Relaxed structures from a DFT study of these cases:
- the reaction Hf(acac)* + F* + Hacac(g) → Hf(acac)2* + HF(g) at a top Hf atom (originally bonded to 6 F) on amorphous HfOF2
- the reaction Hf(acac)2* + 2 F* → Hf vacancy + HfF2(acac)2(g) at a top Hf atom (originally bonded to 6 F) on amorphous HfOF2
- the reaction Hf* + 4 F* → Hf vacancy + HfF4(g) at a top Hf atom (originally bonded to 6 F) on amorphous HfOF2
- the reaction Hf* + 4 F* + 2 Hacac(g) → Hf vacancy + HfF2(acac)2(g) + 2 HF(g) at a top Hf atom (originally bonded to 6 F) on amorphous HfOF2
- the reaction Hf(acac)* + F* + Sn(acac)2(g) → Hf(acac)2* + SnF(acac)(g) at a top Hf atom (originally bonded to 6 F) on amorphous HfOF2
- the reaction Hf* + 4 F* + 2 Sn(acac)2(g) → Hf vacancy + HfF2(acac)2(g) + 2 SnF(acac)(g) at a top Hf atom (originally bonded to 6 F) on amorphous HfOF2
- a top Hf atom (originally bonded to 6 F) carrying 1 acac (the surface has 1 F fewer) on amorphous HfOF2
- a top Hf atom (originally bonded to 6 F) carrying 2 acac (the surface has 2 F fewer) on amorphous HfOF2

They can include metastable forms and reference structures, such as a clean host or a free molecule. Learned potentials proposed many of the starting structures, and made any amorphous part.

A slab (C10F50H14Hf26O30), relaxed in r2SCAN+rVV10 with the first 36 atoms held:
130
Lattice="11.8 0 0 0 11.8 0 0 0 32.5" pbc="T T F"
F 8.302 3.018 6
F 3.425 2.494 6.614
F 1.346 1.052 7.099
F 0.21 4.776 7.08
F 6.943 0.965 7.198
F 10.165 1.207 7.404
F 5.303 10.45 7.397
O 11.278 10.572 7.471
O 2.032 9.123 7.688
Hf 8.49 2.426 7.787
F 11.496 7.227 7.981
Hf 2.991 1.745 8.289
F 5.58 5.36 8.307
F 3.144 11.524 8.331
F 10.253 3.521 8.374
Hf 11.736 0.439 8.486
Hf 0.27 9.194 8.462
Hf 3.799 9.376 8.499
O 4.122 7.472 8.623
O 7.626 3.801 8.783
Hf 11.379 5.32 8.775
F 4.939 1.356 8.904
F 7.758 10.149 8.856
Hf 6.371 11.631 8.862
F 3.465 3.66 9.016
F 1.748 5.72 8.99
F 9.46 5.774 9.131
O 8.056 1.02 9.328
O 1.35 1.747 9.431
Hf 3.831 5.732 9.371
F 10.28 8.85 9.618
Hf 7.201 5.455 9.745
O 7.505 7.398 9.68
O 0.691 10.729 9.743
O 5.174 10.18 9.813
O 10.751 1.074 10.111
F 0.135 4.135 10.289
F 2.729 9.263 10.292
Hf 8.409 8.905 10.51
F 11.495 6.662 10.566
O 5.391 5.477 10.722
F 6.242 0.184 10.884
F 9.145 10.903 10.957
Hf 8.943 1.157 11.102
F 3.42 11.643 11.095
Hf 0.345 2.27 11.218
F 3.129 6.318 11.183
F 9.84 2.943 11.316
F 7.259 2.529 11.461
F 8.001 5.165 11.578
Hf 1.569 10.555 11.615
O 2.17 2.96 11.734
F 4.785 8.189 11.691
O 7.019 9.566 11.821
Hf 5.069 10.375 11.867
F 4.755 2.518 12.159
O 9.21 8.174 12.215
O 0.447 9.023 12.151
O 0.82 0.511 12.259
Hf 11.147 7.36 12.461
Hf 4.892 6.255 12.553
F 7.807 0.634 12.733
F 10.227 0.777 12.802
O 3.169 10.086 12.898
F 5.338 0.257 13.145
O 11.672 2.942 13.102
O 10.06 5.617 13.12
F 6.142 4.405 13.163
O 6.707 6.872 13.193
Hf 6.459 2.082 13.311
Hf 3.124 3.042 13.347
O 0.734 6.074 13.313
O 3.578 4.974 13.44
Hf 7.473 8.751 13.656
F 8.142 3.218 13.761
Hf 8.093 5.375 13.797
O 5.585 9.483 13.87
O 3.956 7.288 14.09
F 8.418 10.521 14.149
Hf 11.746 1.069 14.171
Hf 11.379 4.56 14.273
F 2.048 1.595 14.362
F 10.983 8.096 14.415
F 4.846 2.465 14.571
Hf 3.687 9.203 14.559
F 1.742 4.058 14.669
Hf 2.302 6.222 14.702
F 8.553 7.252 14.708
O 0.649 11.089 14.796
F 7.189 1.089 14.972
O 1.839 8.267 15.063
F 10.046 0.536 15.241
F 9.633 4.618 15.292
F 11.531 2.644 15.503
F 7.131 5.113 15.454
Hf 0.224 9.407 15.598
H 5.963 7.25 15.689
F 0.394 5.755 15.776
O 7.413 9.349 15.989
F 10.08 9.938 15.978
Hf 8.372 11.383 16.109
F 3.725 10.105 16.257
F 3.069 5.799 16.407
C 5.981 7.587 16.723
H 3.942 0.693 16.84
H 5.019 8.057 16.968
C 7.045 8.596 16.983
O 6.51 11.607 17.026
O 8.716 1.352 17.172
H 8.408 4.228 17.328
H 6.077 6.708 17.355
F 0.562 9.42 17.469
C 5.923 0.827 17.553
C 7.945 2.216 17.709
C 4.46 0.692 17.802
C 6.574 2.009 17.886
O 8.851 10.657 17.999
C 8.574 3.5 18.129
H 5.993 2.804 18.33
H 9.648 3.374 18.252
C 7.57 8.698 18.263
H 4.241 11.526 18.257
H 4.079 1.505 18.414
C 8.507 9.648 18.689
H 8.118 3.89 19.039
H 7.256 7.951 18.977
H 10.242 9.357 19.841
C 9.175 9.517 20.016
H 8.777 8.694 20.604
H 9.081 10.455 20.566

A slab (C10F50H14Hf26O30), relaxed in r2SCAN+rVV10 with the first 36 atoms held:
130
Lattice="11.8 0 0 0 11.8 0 0 0 32.5" pbc="T T F"
F 8.302 3.018 6
F 3.425 2.494 6.614
F 1.346 1.052 7.099
F 0.21 4.776 7.08
F 6.943 0.965 7.198
F 10.165 1.207 7.404
F 5.303 10.45 7.397
O 11.278 10.572 7.471
O 2.032 9.123 7.688
Hf 8.49 2.426 7.787
F 11.496 7.227 7.981
Hf 2.991 1.745 8.289
F 5.58 5.36 8.307
F 3.144 11.524 8.331
F 10.253 3.521 8.374
Hf 11.736 0.439 8.486
Hf 0.27 9.194 8.462
Hf 3.799 9.376 8.499
O 4.122 7.472 8.623
O 7.626 3.801 8.783
Hf 11.379 5.32 8.775
F 4.939 1.356 8.904
F 7.758 10.149 8.856
Hf 6.371 11.631 8.862
F 3.465 3.66 9.016
F 1.748 5.72 8.99
F 9.46 5.774 9.131
O 8.056 1.02 9.328
O 1.35 1.747 9.431
Hf 3.831 5.732 9.371
F 10.28 8.85 9.618
Hf 7.201 5.455 9.745
O 7.505 7.398 9.68
O 0.691 10.729 9.743
O 5.174 10.18 9.813
O 10.751 1.074 10.111
F 0.137 4.145 10.287
F 2.739 9.277 10.299
Hf 8.417 8.901 10.496
F 11.465 6.665 10.621
O 5.389 5.46 10.72
F 6.278 0.159 10.899
F 9.13 10.898 10.951
Hf 8.929 1.149 11.097
F 3.441 11.635 11.142
Hf 0.341 2.272 11.196
F 3.125 6.301 11.187
F 9.797 2.946 11.289
F 7.237 2.506 11.488
F 7.996 5.134 11.577
Hf 1.59 10.554 11.642
O 2.168 2.978 11.73
F 4.805 8.162 11.667
O 7.02 9.532 11.803
Hf 5.057 10.334 11.885
O 0.462 9.014 12.135
O 0.851 0.544 12.222
F 4.754 2.473 12.171
O 9.214 8.167 12.208
Hf 4.882 6.237 12.546
Hf 11.148 7.397 12.516
F 10.251 0.758 12.707
F 7.835 0.639 12.792
O 3.19 10.019 12.933
O 11.637 2.976 13.065
O 10.051 5.616 13.142
F 5.357 0.235 13.169
F 6.154 4.346 13.174
O 6.708 6.829 13.172
Hf 6.445 2.051 13.324
Hf 3.113 3.005 13.34
O 0.721 6.081 13.346
O 3.601 4.932 13.441
Hf 7.471 8.685 13.608
F 8.12 3.158 13.838
Hf 8.083 5.327 13.804
O 5.616 9.492 13.86
O 3.925 7.29 14.034
F 8.572 10.414 14.033
Hf 11.694 1.113 14.117
Hf 11.363 4.563 14.277
F 2.014 1.571 14.358
F 11.049 8.268 14.499
F 4.851 2.423 14.595
F 1.732 4.022 14.64
F 8.601 7.205 14.636
O 0.369 11.095 14.607
Hf 2.316 6.165 14.691
Hf 3.727 9.168 14.671
F 9.853 0.746 15.083
F 7.184 0.968 15.066
O 1.865 8.14 15.087
F 9.614 4.595 15.314
F 11.512 2.659 15.502
F 7.108 5.185 15.463
Hf 0.472 9.487 15.649
F 0.405 5.695 15.804
F 2.507 10.395 15.83
Hf 8.447 11.28 15.919
O 7.631 9.226 15.968
F 10.172 10.225 16.243
F 3.096 5.692 16.392
O 4.771 8.886 16.444
H 9.598 7.628 16.626
H 4.332 0.62 16.977
C 7.657 8.404 17.002
O 6.774 11.347 17.16
O 9.108 0.657 17.498
C 8.995 7.937 17.478
C 5.183 8.282 17.473
F 0.521 9.381 17.561
H 9.73 3.261 17.688
C 6.542 7.986 17.699
C 6.289 0.582 17.756
C 4.814 0.574 17.958
H 9.532 8.748 17.978
C 8.474 1.627 18.057
H 3.725 6.9 18.074
C 7.082 1.649 18.172
H 8.89 7.106 18.172
H 4.506 11.429 18.408
C 4.157 7.832 18.457
H 3.346 8.56 18.505
H 4.471 1.412 18.56
H 6.611 2.496 18.649
C 9.319 2.742 18.561
H 6.741 7.354 18.554
H 10.166 2.34 19.118
H 8.758 3.449 19.168
H 4.577 7.649 19.444

A slab (C10F50H14Hf26O30), relaxed in r2SCAN+rVV10 with the first 36 atoms held:
130
Lattice="11.8 0 0 0 11.8 0 0 0 32.5" pbc="T T F"
F 8.302 3.018 6
F 3.425 2.494 6.614
F 1.346 1.052 7.099
F 0.21 4.776 7.08
F 6.943 0.965 7.198
F 10.165 1.207 7.404
F 5.303 10.45 7.397
O 11.278 10.572 7.471
O 2.032 9.123 7.688
Hf 8.49 2.426 7.787
F 11.496 7.227 7.981
Hf 2.991 1.745 8.289
F 5.58 5.36 8.307
F 3.144 11.524 8.331
F 10.253 3.521 8.374
Hf 11.736 0.439 8.486
Hf 0.27 9.194 8.462
Hf 3.799 9.376 8.499
O 4.122 7.472 8.623
O 7.626 3.801 8.783
Hf 11.379 5.32 8.775
F 4.939 1.356 8.904
F 7.758 10.149 8.856
Hf 6.371 11.631 8.862
F 3.465 3.66 9.016
F 1.748 5.72 8.99
F 9.46 5.774 9.131
O 8.056 1.02 9.328
O 1.35 1.747 9.431
Hf 3.831 5.732 9.371
F 10.28 8.85 9.618
Hf 7.201 5.455 9.745
O 7.505 7.398 9.68
O 0.691 10.729 9.743
O 5.174 10.18 9.813
O 10.751 1.074 10.111
F 0.076 4.135 10.306
F 2.774 9.318 10.319
Hf 8.442 8.868 10.483
F 11.45 6.57 10.589
O 5.401 5.437 10.723
F 6.381 0.131 10.898
Hf 8.942 1.079 11.029
F 9.241 10.883 11.018
Hf 0.363 2.289 11.207
F 3.143 6.302 11.187
F 3.415 11.626 11.267
F 7.302 2.469 11.456
F 8.048 5.09 11.544
F 9.887 2.771 11.558
F 4.838 8.131 11.636
O 2.201 2.971 11.719
O 7.057 9.521 11.758
Hf 1.53 10.468 11.809
O 0.506 8.799 11.922
Hf 5.065 10.301 11.882
F 4.836 2.438 12.111
O 0.682 0.55 12.151
O 9.244 8.061 12.157
Hf 4.932 6.262 12.54
Hf 11.191 7.276 12.506
F 8.058 0.688 12.822
O 3.251 9.924 12.953
F 5.489 0.209 13.138
O 10.129 5.465 13.133
O 6.777 6.769 13.143
O 11.757 2.785 13.172
F 6.235 4.267 13.154
Hf 6.523 2.049 13.3
Hf 3.234 3.022 13.279
O 3.664 4.94 13.411
O 0.788 5.981 13.364
Hf 7.567 8.63 13.55
F 8.813 10.342 13.712
Hf 8.158 5.283 13.8
O 5.676 9.424 13.795
F 8.192 3.11 13.863
O 0.7 10.747 13.897
O 4.039 7.247 14.118
Hf 0.283 0.963 14.199
F 10.092 0.561 14.3
F 2.322 1.435 14.292
Hf 11.447 4.446 14.315
F 11.21 8.228 14.398
F 4.945 2.424 14.553
F 1.856 3.921 14.637
F 8.693 7.146 14.609
Hf 2.376 6.139 14.719
Hf 3.853 9.145 14.693
F 7.221 0.884 15.019
O 1.963 8.118 15.136
F 9.704 4.526 15.342
F 7.183 5.107 15.446
F 11.627 2.606 15.536
F 7.737 9.347 15.507
Hf 0.596 9.57 15.509
Hf 8.647 11.266 15.562
F 2.585 10.426 15.727
F 0.505 5.583 15.818
F 10.286 10.103 15.93
O 0.422 0.083 16.178
F 3.163 5.626 16.397
O 5.012 9.487 16.451
O 9.549 0.853 16.746
H 2.715 0.805 17.214
O 7.465 11.034 17.216
C 0.61 0.583 17.374
H 9.309 3.448 17.419
F 0.628 9.392 17.447
C 10.129 1.538 17.64
H 4.066 7.301 17.705
C 5.086 9.168 17.678
C 1.98 0.445 17.938
H 3.035 8.691 17.987
C 11.44 1.275 18.075
H 2.185 11.183 18.09
C 9.354 2.678 18.199
C 4.019 8.269 18.216
C 7.261 10.34 18.278
H 8.325 2.375 18.397
C 6.135 9.566 18.536
H 2.085 0.979 18.879
H 9.279 10.035 18.859
H 11.764 1.787 18.969
H 9.816 3.103 19.086
H 4.102 8.106 19.288
C 8.354 10.417 19.302
H 6.096 9.135 19.527
H 8.536 11.463 19.561
H 8.13 9.85 20.202

A slab (C10F50H14Hf26O30), relaxed in r2SCAN+rVV10 with the first 36 atoms held:
130
Lattice="11.8 0 0 0 11.8 0 0 0 32.5" pbc="T T F"
F 8.302 3.018 6
F 3.425 2.494 6.614
F 1.346 1.052 7.099
F 0.21 4.776 7.08
F 6.943 0.965 7.198
F 10.165 1.207 7.404
F 5.303 10.45 7.397
O 11.278 10.572 7.471
O 2.032 9.123 7.688
Hf 8.49 2.426 7.787
F 11.496 7.227 7.981
Hf 2.991 1.745 8.289
F 5.58 5.36 8.307
F 3.144 11.524 8.331
F 10.253 3.521 8.374
Hf 11.736 0.439 8.486
Hf 0.27 9.194 8.462
Hf 3.799 9.376 8.499
O 4.122 7.472 8.623
O 7.626 3.801 8.783
Hf 11.379 5.32 8.775
F 4.939 1.356 8.904
F 7.758 10.149 8.856
Hf 6.371 11.631 8.862
F 3.465 3.66 9.016
F 1.748 5.72 8.99
F 9.46 5.774 9.131
O 8.056 1.02 9.328
O 1.35 1.747 9.431
Hf 3.831 5.732 9.371
F 10.28 8.85 9.618
Hf 7.201 5.455 9.745
O 7.505 7.398 9.68
O 0.691 10.729 9.743
O 5.174 10.18 9.813
O 10.751 1.074 10.111
F 0.142 4.143 10.287
F 2.742 9.277 10.305
Hf 8.42 8.906 10.465
F 11.45 6.656 10.617
O 5.386 5.465 10.714
F 6.253 0.175 10.895
F 9.162 10.89 10.936
Hf 8.932 1.133 11.107
F 3.432 11.622 11.147
Hf 0.343 2.275 11.195
F 3.124 6.299 11.188
F 9.794 2.936 11.291
F 7.269 2.462 11.565
F 7.993 5.129 11.576
Hf 1.58 10.545 11.646
O 2.177 2.95 11.742
F 4.8 8.159 11.654
O 7.015 9.575 11.75
Hf 5.019 10.311 11.878
O 0.445 9.013 12.126
O 0.851 0.54 12.228
F 4.789 2.451 12.204
O 9.2 8.207 12.206
Hf 11.135 7.392 12.518
Hf 4.88 6.221 12.552
F 10.256 0.749 12.723
F 7.851 0.525 12.799
O 3.166 10.006 12.95
O 11.62 2.989 13.059
O 6.713 6.852 13.136
F 5.321 0.179 13.178
F 6.116 4.457 13.182
O 9.999 5.67 13.194
Hf 3.136 3.001 13.347
O 0.696 6.064 13.332
Hf 6.456 1.933 13.377
O 3.576 4.93 13.427
Hf 7.452 8.706 13.511
Hf 8.035 5.367 13.848
O 5.593 9.442 13.844
F 8.016 3.171 13.91
Hf 11.733 1.125 14.11
O 3.923 7.277 14.052
Hf 11.337 4.567 14.284
F 2.033 1.56 14.358
F 11.053 8.222 14.467
F 8.249 10.288 14.541
F 4.872 2.422 14.61
F 1.722 4.014 14.623
O 0.323 11.106 14.646
Hf 2.298 6.156 14.684
F 8.479 7.325 14.728
Hf 3.708 9.155 14.697
F 7.14 0.878 15.068
F 9.858 0.879 15.087
O 1.846 8.126 15.101
F 9.582 4.562 15.312
F 11.566 2.665 15.511
F 7.072 5.224 15.51
Hf 0.409 9.473 15.661
F 0.392 5.679 15.801
F 2.465 10.37 15.839
F 10.134 10.031 16.139
Hf 8.628 11.529 16.221
F 3.074 5.665 16.379
O 4.854 9.074 16.482
O 7.431 10.161 17.135
H 7.038 3.838 17.3
O 7.718 1.134 17.456
O 10.132 0.224 17.598
F 0.521 9.397 17.574
C 4.848 8.784 17.72
H 0.669 1.618 17.786
H 3.393 7.247 17.803
C 8.161 2.209 18.006
H 2.761 8.862 18.081
C 10.421 1.336 18.18
C 7.164 3.286 18.24
C 3.604 8.2 18.297
C 7.175 9.581 18.258
C 9.503 2.366 18.352
H 6.197 2.855 18.497
C 5.97 8.966 18.556
C 0.028 1.456 18.658
H 9.823 3.288 18.814
H 9.191 9.236 18.826
H 7.492 3.992 19
H 0.34 0.517 19.117
H 0.165 2.289 19.343
C 8.272 9.625 19.273
H 3.677 8.043 19.371
H 8.471 10.669 19.535
H 5.874 8.582 19.561
H 8.032 9.066 20.173
